crystal & symmetry & case & theory & q$_{Bader}$(Al) for one atom 4.0 Å from the defect center [e] \\
\hline
α-Al2O3 & R-3c & Cl on O's site next to Si on Al's site, charge 0 & r²SCAN & 2.50 \\